At the r2SCAN level, Na1 O6 Ta1 Te1 (Imma) shows a calculated minimum direct energy gap of 3.66 eV.